the aqueous cleavage of the Ge-O bond of GeH(GeH3)2-OH (a cluster model of germanium) by HF, 3 further explicit waters, etchant at 1 mol/L, associative path | r2SCAN-D4/SMD//B3LYP-D4 (remark: this method missed its lab check; no saddle was found, so a constrained structure stands in for it; in ωB97M-V/SMD it lies below a neighboring minimum, so is no barrier from that side) | Gibbs free energy of TS2 (Ge–O bond cleavage) relative to the separated reactants at 25 °C: 16.5 kJ mol⁻¹
aqueous cleavage of the Si-N bond of Si(NH2)2F-NHSiH3 (a cluster model of silicon nitride) by acetic acid, associative attack at 1 molar etchant, with 3 more water molecules included explicitly | PBE0-D3(BJ)/SMD//B3LYP-D4 (remark: this method missed its lab check; in ωB97M-V/SMD it lies below a neighboring minimum, so is no barrier from that side) | ΔG(separated reactants → TS2) at 25 °C (H transfer): -6.8 kJ mol⁻¹ | ΔG‡ of TS5 measured from the separated reactants (H-transfer step, 25 °C): -11.6 kJ mol⁻¹
B-O bond-breaking step in wet etching of B2O3 (modeled by the B(OH)2-OB(OH)2 cluster) by liquid water, associative route in pure H₂O, 3 explicit waters in addition to the reactants | ωB97M-V/SMD//B3LYP-D4 (remark: this method missed its lab check; in ωB97M-V/SMD it lies below a neighboring minimum, so is no barrier from that side) | ΔG(separated reactants → TS2) at 25 °C (H transfer): 39.3 kJ mol⁻¹ | G_rel of the 3rd TS (H transfer, T = 25 °C, zero at separated reactants): 47.2 kJ mol⁻¹
Ge–Ge bond scission by OH⁻ in water for the germanium model cluster Ge(GeH3)F2–GeH3, associative attack at 1 molar etchant, with 3 more water molecules included explicitly | PBE0-D3(BJ)/SMD//B3LYP-D4 (remark: this method missed its lab check; no saddle was found, so a constrained structure stands in for it) | free energy of the Ge–Ge cleavage transition state TS2 at 25 °C relative to the reactants at infinite separation: 60.3 kJ mol⁻¹
the aqueous cleavage of the Ge-O bond of Ge(OH)3-OGe(OH)3 (a cluster model of GeO2) by H2SO4, 3 further explicit waters, etchant at 1 mol/L, its parts already together, associative path | PBE0-D3(BJ)/SMD//B3LYP-D4 (remark: this method missed its lab check; in ωB97M-V/SMD it lies below a neighboring minimum, so is no barrier from that side) | ΔG(separated reactants → TS2) at 25 °C (H transfer): 32.6 kJ mol⁻¹ | G_rel of the 3rd TS (H transfer, T = 25 °C, zero at separated reactants): 31.3 kJ mol⁻¹ | G(TS4) − G(separated reactants) for Ge-O cleavage at 25 °C: 32.8 kJ mol⁻¹
wet-etch step in which HF in water breaks the Ge-Sn bond of the GeSn cluster model Ge(OH)3-SnH3, associative attack at 1 molar etchant, with 3 more water molecules included explicitly | r2SCAN-D4/SMD//B3LYP-D4 (remark: this method missed its lab check; the vibrations don't confirm a saddle) | Gibbs free energy of TS2 (Ge–Sn bond cleavage) relative to the separated reactants at 25 °C: 117.5 kJ mol⁻¹
the aqueous cleavage of the Si-Sn bond of SiH3-SnH3 (a cluster model of SiGeSn) by HF2⁻, 3 further explicit waters, etchant at 1 mol/L, associative path | r2SCAN-D4/SMD//B3LYP-D4 (remark: this method missed its lab check; no saddle was found, so a constrained structure stands in for it) | Gibbs free energy of TS2 (Si–Sn bond cleavage) relative to the separated reactants at 25 °C: 45.0 kJ mol⁻¹
wet-etch step in which HF in water breaks the Ti-O bond of the TiO2 cluster model TiF3-OTi(OH)3, 3 additional explicit H₂O, etchant at 1 mol L⁻¹, path starting with binding of the new group at the metal center | ωB97M-V/SMD//B3LYP-D4 (remark: this method missed its lab check; no saddle was found, so a constrained structure stands in for it; includes the metal's uptake of water; the metal may hold too few waters; forms with a further bridge, which can be much lower, were left out) | Gibbs free energy of TS2 (Ti–O bond cleavage) relative to the separated reactants at 25 °C: -10.7 kJ mol⁻¹
Si-H scission by OH⁻ (aq., SiH(GeH3)F-H cluster for SiGe), associative attack at 1 molar etchant, with 3 more water molecules included explicitly | r2SCAN-D4/SMD//B3LYP-D4 (remark: this method missed its lab check; no saddle was found, so a constrained structure stands in for it) | Gibbs free energy of TS2 (Si–H bond cleavage) relative to the separated reactants at 25 °C: 20.8 kJ mol⁻¹
the aqueous cleavage of the Si-O bond of Si(OSiH3)(OH)2-OSiH3 (a cluster model of SiO2) by HF, 3 further explicit waters, etchant at 1 mol/L, associative path | LC-ωPBE-D3(BJ)/SMD//B3LYP-D4 (remark: this method missed its lab check; in ωB97M-V/SMD it lies below a neighboring minimum, so is no barrier from that side) | ΔG(separated reactants → TS2) at 25 °C (H transfer): 43.6 kJ mol⁻¹
aqueous cleavage of the Si-O bond of Si(OSi(OH)3)2F-OSi(OH)3 (a cluster model of SiO2) by HF with H3O⁺, 3 additional explicit water molecules, 1 M preassociated etchant, associative pathway | r2SCAN-D4/SMD//B3LYP-D4 (remark: this method missed its lab check; in ωB97M-V/SMD it lies below a neighboring minimum, so is no barrier from that side) | Gibbs energy of the Si–O cleavage/H-transfer transition state TS2 at 25 °C relative to the reactants at infinite separation: 44.7 kJ mol⁻¹
the aqueous cleavage of the Si-O bond of Si(OH)2F-OSiH3 (a cluster model of SiO2) by HF with H3O⁺, 3 further explicit waters, etchant at 1 mol/L, its parts already together, associative path | LC-ωPBE-D3(BJ)/SMD//B3LYP-D4 (remark: this method missed its lab check; in ωB97M-V/SMD it lies below a neighboring minimum, so is no barrier from that side) | ΔG(separated reactants → TS2) at 25 °C (H transfer): 30.6 kJ mol⁻¹
the aqueous oxidation of the Si-Si bond of SiH2(OH)-Si(SiH3)3 (a cluster model of silicon) by H2O2, 3 further explicit waters, etchant at 1 mol/L, multistep oxidation | ωB97M-V/C-PCM//B3LYP-D4 (remark: this method missed its lab check; in ωB97M-V/SMD it lies below a neighboring minimum, so is no barrier from that side) | G_rel of the 2nd TS (2 H transfers, T = 25 °C, zero at isolated reactants): 78.1 kJ mol⁻¹